Simulation summary

## extra Ag atom in porous organosilicate dielectric (SiCOH) with 2 CH3 : 3 Si, 0 charge state, average over supercells
r2SCAN results
remark: the glass is a bond-switching model
Bader charge of Ag in the initial state of the migration: 0.07 e
M_tot (initial state of migration): 1 μB
nearest-neighbour distance of Ag in the initial state of migration: 2.90 Å
deformation energy of the glass, initial site of the hop: 0.01 eV

## zinc-blende cadmium(II) telluride [No. 216], (Ag_Cd–In_Cd) defect complex, charge 0, atom: Ag with 4 Te at 2.78 to 2.82 Å, part of the defect
r2SCAN results
ground-state q_Bader(Ag): 0.14 e

## one excess Ag atom in hydrogenated a-SiCN at 21 at.% H, q = +1, average of the lowest-energy sites of the cells
r2SCAN results
remark: the glass is a bond-switching model; the guest binds to a flaw of the glass in some cells
net Bader charge of Ag: 0.53 e
total magnetic moment: 0.0 μB